Simulation summary

Task: estimate the r2SCAN+rVV10 result for BaAgBiS3 in No. 11.
Answer: calculated band gap Eg 1.43 eV

Q: What does r2SCAN+rVV10 give for NpBrCl4 in No. 2?
A: The calculated band gap Eg is 0.79 eV.